Simulation summary

In experiments on CdSe (F-43m), the band gap is 1.77 eV (cubic, 0 K value). GW (G0W0 from PBE) gives zinc-blende CdSe (F-43m) a calculated band gap of 1.3 eV.

DFT (PBEsol) predicts that ordered Sn0.25Si0.75 (P3m1) (at 1 GPa) has a calculated band gap of 0.0 eV.